Ta(NMe2)5 adsorbed on bare Cu(111), non-dissociative adsorption, θ = 0.67 nm⁻² by r2SCAN+rVV10 → shortest H-Cu bond length between adsorbate and surface 2.20 angstrom, largest Δr(Ta–N) upon adsorption 0.020 angstrom, largest Δr(C–H) upon adsorption 0.015 angstrom